orthorhombic Ge1 Hf1 Te4 [#36] ((010) plane strained biaxially by +1.5%) was studied in PBE+D3(BJ), where its longest distance from Hf to its first shell of neighbours equals 3.020 Å and its strain normal to the (010) plane equals -1.308 %.
orthorhombic Al1 B1 N1 Sb1 [#25] was studied in rev-vdW-DF2, where its formation energy equals 0.02 eV per atom.
Within LDA, Ga4PAsSb2 [I-4] is found to have an electron effective mass of 0.04 electron masses.
Cu2SiO4 [I41/amd] (+0.8% biaxial strain in the (001) plane) was studied in GGA-PBE, where its density of states within about 0.4 eV of the Fermi level equals 0.196 states/eV per atom, its spin polarisation near the Fermi level equals -6.36 %, its largest spin moment on one atom equals 0.589 μB, its energy relative to the unstrained cell equals 1.235 meV/atom and its mean in-plane stress, positive in tension equals 1.841 GPa.